Computed values

With r2SCAN, we obtain for BaIrGe3 (space group I4mm) a PDOS(E_F) of barium 5d orbitals per eV per atom of Ba of 0.22, a PDOS(E_F) of iridium 5d orbitals per eV per atom of Ir of 0.44, a PDOS(E_F) of germanium 4s orbitals per eV per atom of Ge of 0.042 and a PDOS(E_F) of germanium 4p orbitals per eV per atom of Ge of 0.26.
With r2SCAN, we obtain for indium tin sulfide (InSn₂S₃) (space group Immm, No. 71) a PDOS(E_F) of indium 5s orbitals per eV per atom of In of 0.42, a PDOS(E_F) of indium 5p orbitals per eV per atom of In of 0.082, a PDOS(E_F) of tin 5s orbitals per eV per atom of Sn of 0.034, a PDOS(E_F) of tin 5p orbitals per eV per atom of Sn of 0.11 and a PDOS(E_F) of sulfur 3p orbitals per eV per atom of S of 0.14.